| formula | space group | method | result |
|---|---|---|---|
| TaIrSe4 | #8 | r2SCAN+rVV10 | single-layer thickness (outermost atoms, center to center) 3.51 Å; interlayer d-spacing of the bulk 6.28 Å; distance of closest approach between atoms of different layers 3.65 Å |
| NiCoTe2 | Ibam | r2SCAN+rVV10 | single-layer thickness (outermost atoms, center to center) 3.43 Å; interlayer d-spacing of the bulk 6.17 Å; distance of closest approach between atoms of different layers 3.82 Å |
| SrRuGe | #129 | r2SCAN+rVV10 | single-layer thickness (outermost atoms, center to center) 4.63 Å; layer strain upon isolation from the bulk -1.4 %; interlayer d-spacing of the bulk 7.14 Å; distance of closest approach between atoms of different layers 3.72 Å |
| VPS4 | #12 | r2SCAN+rVV10 | single-layer thickness (outermost atoms, center to center) 3.78 Å; interlayer d-spacing of the bulk 6.22 Å; distance of closest approach between atoms of different layers 3.63 Å |